A C atom (bonded to H and 2 N) of intact adsorbed imidazole on amorphous SiO2 with 4.1 F per nm² (coverage 0.69 per nm²) was studied in r²SCAN+rVV10 (remark: one small patch, and a learned potential made the glass; the surface is metastable, as it has a lower form), where its carbon–hydrogen bond length equals 1.07 Å, its carbon–nitrogen bond length equals 1.33 Å and its Δz above the uppermost heavy atom of the adsorbate-free surface equals -2.1 Å.